First-principles data

| Formula | Space group | Functional | Electronic density of states near the Fermi level (within about 0.4 eV) [states/eV per atom] | Spin polarization P close to the Fermi level [%] | max. atomic spin moment ms [μ_B] |
|---|---|---|---|---|---|
| tetragonal CoNi4Pd | P4/mmm, tetragonal | DFT-PBEsol | 1.406 | -61.39 | 1.742 |